First-principles data

With HSE06, we obtain for Hf4GePN2 (11-20) in P-6m2 (6.6 Å film) (remark: doubtful: it includes the strain energy of another functional's geometry) a surface energy σ of 1.9 J/m².
Calculations on substitutional Pb on the Zn site (PbZn) in chalcopyrite ZnSnAs2 (1 in 8) with SevenNet-l3i5 (machine-learned potential) yield a ΔE_sub of 0.9 eV.
Calculations on a neutral missing Si atom (VSi) (site 3 of 4) in Ge2Si in Pmm2 (48-atom cell) with PBEsol yield a calculated HOMO-LUMO gap of 0.000 eV.
With HSE06, we obtain for substitutional As on the Si site (AsSi) (6-fold site) in TaMoSi in P-62m (1 in 9) a ΔE_sub of 0.5 eV.
With rVV10, we obtain for substitutional P on the S site (P_S) (site 2 of 4) in Nb2MoVS8 in P-6m2 (1 in 24) a DOS within ~0.4 eV of EF of 0.574 states/eV per atom, a spin polarization near the Fermi level of -7.38 % and a largest local magnetic moment (spin contribution) of 0.878 Bohr magnetons.
With HSE12, we obtain for the (11-20) surface of MgScIr2Ga2 in P-3m1 (8.7 Å film) an E_vac − EF of 4.4 eV.
With r2SCAN, we obtain for Nb2Co3Zn2 (11-20) in R-3m (10.5 Å film) a surface energy σ of 2.1 J/m².
Calculations on H2MnOCl2 (100) in Pnma (13.3 Å film) with HSE12 yield an E_vac − E_CBM of 2.0 eV.
With r2SCAN, we obtain for Y4BiS3 in Cmmm a cell volume per atom of 24 Å³/atom.
Calculations on substitutional W on the Ta site (WTa) in TaFeRhZn in F-43m (1 in 8) with r2SCAN yield a DOS within ~0.4 eV of EF of 0.436 states/eV per atom.
Calculations on substitutional Cr on the Ni site (CrNi) in trirutile-type NiTa2O6 (1 in 4) with r2SCAN (remark: doubtful: the moment doesn't fit the electron count, so bands are partly filled on this k-mesh) yield a calculated maximum gap around the Fermi energy of 1.735 eV and a calculated HOMO-LUMO gap of 0.000 eV.
Calculations on GaTaO4 (100) in C2/m (18.0 Å film) with HSE06 yield a surface energy σ of 1.8 J/m².
With LDA, we obtain for PtTe in R-3m a DOS within ~0.4 eV of EF of 0.453 states/eV per atom.
With r2SCAN, we obtain for Ta4Mo5 in I4/mmm a cell length a of 9.666 Å and a c-axis lattice parameter of 3.198 Å.
Calculations on substitutional Li on the Ag site (LiAg) (site 2 of 3) in Ag5Cu3 in P4/mmm (1 in 20) with HSE06 yield a DOS within ~0.4 eV of EF of 0.246 states/eV per atom.
With PBEsol, we obtain for Al6P5As in C2 a hole effective mass (harmonic mean over directions) of 0.325 m_0, an isotropic shear modulus μ (Hill approximation) of 44.62 GPa, a Hill Young's modulus EH of 113.8 GPa, a largest normal-mode wavenumber at the simulation cell's Brillouin-zone center of 432.5 cm⁻¹, a Poisson's ratio (Voigt–Reuss–Hill average) of 0.275 and a calculated Vickers hardness (empirical relation) of 6.737 GPa.
With HSE06, we obtain for CsMgI3 in P63/mmc a calculated Eg of 4.2 eV. Experimentally, it has a band gap of 4.8 eV (CsNiCl3 type, approximate value).
Calculations on CuIrS2 (001) in C2/m (12.2 Å film) with PBEsol yield a calculated direct band gap of 0.612 eV.
With r2SCAN, we obtain for Ti6Ga2C in P4/mmm a cell length a of 4.128 Å and a c-axis lattice parameter of 7.977 Å.
Calculations on substitutional Ge on the Al site (GeAl) in Fe6GaAl in P4/mmm (1 in 4) with r2SCAN+rVV10 yield a DOS within ~0.4 eV of EF of 0.428 states/eV per atom, a spin polarization near the Fermi level of -36.34 %, a M_tot per cell of 57.71 Bohr magnetons and a largest local magnetic moment (spin contribution) of 2.582 Bohr magnetons.
With HSE06, we obtain for substitutional P on the S site (PS) (site 3 of 3) in TiSnS2Se2 in Cm (1 in 12) (remark: doubtful: it includes the strain energy of another functional's geometry) a ΔE_sub of 1.7 eV.
With HSE06, we obtain for the (100) surface of Ni7As2Te in I4/mmm (3.8 Å film) a calculated Eg of 0.0 eV.
With rev-vdW-DF2, we obtain for substitutional O on the N site (ON) in ZrNbCN in P3m1 (11.1% O) a DOS within ~0.4 eV of EF of 0.261 states/eV per atom.
Calculations on substitutional Sb on the Ti site (SbTi) in TiS in P6_3/mmc (1 in 18) with r2SCAN+SOC yield a DOS within ~0.4 eV of EF of 0.617 states/eV per atom.
With HSE06, we obtain for Au2GaTe3 (010) in Cc (19.7 Å film) a DOS within ~0.2 eV of EF of 0.383 states/eV per atom.
With r2SCAN, we obtain for substitutional Zn on the Rh site (ZnRh) in Mn2Ir9Rh in P4/mmm (1 in 4) a cell length a of 3.820 Å, a c-axis lattice parameter of 11.49 Å, an average bond length at the dopant site (12 nearest neighbors) of 2.719 Å and a lattice volume change on a per-atom basis of -0.043 %.
Calculations on the (001) surface of RuZnO4 in P2/c (5.0 Å film) with LDA yield a DOS within ~0.2 eV of EF of 0.655 states/eV per atom.
With PET-OMAD-S (machine-learned potential), we obtain for Cu2ZrTe3 (001) in C2/m (7.1 Å film) a surface energy σ of 0.4 J/m².
With MACE-MPA-0 (machine-learned potential), we obtain for Zr5SeS3 in Cm a bulk modulus of 81 GPa.
With r2SCAN, we obtain for neutral Sn on the Ag site (SnAg) (site 4 of 6) in Ag15InSn4 in P4/mmm (40-atom cell) (remark: doubtful) a DOS within ~0.4 eV of EF of 0.332 states/eV per atom.
With PBEsol, we obtain for Pb substituting for Ga (11-fold site) in Ti2RhGa3 in P63/mmc (1 in 18) a DOS within ~0.4 eV of EF of 0.595 states/eV per atom.
With EAM (force field), we obtain for Pt2Pd7 (10-10) in P-62m (19.7 Å film) a surface energy σ of 1.9 J/m².